Computed values

compound & case & functional & remark & thermodynamically stable charge state for all Fermi levels in the GaAs gap [e] \\
\hline
an O vacancy with added N near the interface of Al2O3 on Ga-terminated GaAs(001) & 0.1 Å into the amorphous Al2O3 from interface 1, the upper cation-terminated (001) face of GaAs against Al2O3 & DFT (r2SCAN) & one site in one model; shallow levels aren't counted & -1 \\